Simulation summary

Compound	System	Functional	Remark	Mean ICOHP per O–Au bond for added O coordinated to 3 Au and lying more than 0.6 Å below at least one of them [eV]	ICOBI_avg(O–Au) for introduced O bound to 3 Au (the highest of them more than 0.6 Å above that O)
initially bare Au(111), after adsorbing 20.6 O per nm²	0.87 nm² cell	r²SCAN+rVV10	a rebuilt layer, which a real surface needn't reach; from a provisional projection	-2.85	0.37